DFT results

Al3Ga2As3Sb2 in P1, neutral Al on the Sb site (next to 3 Al and 1 Ga), 30-atom cell
functional: r2SCAN0
largest spin moment on one atom: 0.000 μB

Na2ReI6 in R-3
functional: SCAN
largest spin moment on one atom: 2.315 μB

CdCl2-type nickel iodide in R-3m, two-dimensional crystal, 2 layers
functional: rev-vdW-DF2
remark: not the ground state
largest spin moment on one atom: 1.208 μB

GdVO4 in I41/amd
functional: LAK
largest spin moment on one atom: 6.702 μB

Na2NiTiO4 in P2/m
functional: vdW-DF-C09
largest spin moment on one atom: 1.509 μB

TiBrCl in P4/nmm
functional: DFT-LDA
largest spin moment on one atom: 1.383 μB

CoMgO2(100) surface in Pmn21, 8.2 Å film
functional: r2SCAN meta-GGA
remark: not the ground state
largest spin moment on one atom: 2.426 μB

BP, S substituting for P in a sheet, 1 in 16
functional: HSEsol
largest spin moment on one atom: 0.090 μB